DFT results

| compound | symmetry | case | functional | remark | ¹⁹⁷Au isotropic hyperfine coupling constant [MHz] | b(¹⁹⁷Au) (A∥ = A_iso + 2b) [MHz] |
|---|---|---|---|---|---|---|
| monoclinic HfO2 | P21/c | Au on Hf's site, charge 0, spin 1/2, about C1 symmetry, nucleus: Au with 4 O at 1.94 to 2.01 Å, part of the defect, 3.01 Å from the atom with the most spin | HSE06 | transition-metal guests' couplings missed their lab check; this charge is never the stable one | 1.01 | 0.48 |
| diamond cubic Si | Fd-3m | Au on Si's site next to interstitial H, charge -1, spin 1/2, about C1 symmetry, nucleus: Au with 1 H at 1.62 Å and 4 Si at 2.39 to 2.45 Å, part of the defect, 2.45 Å from the atom with the most spin | DD-PBE0 on HSE06 geometries | transition-metal guests' couplings missed their lab check; the orbital term is left out, and may be large | -19.5 | 17.4 |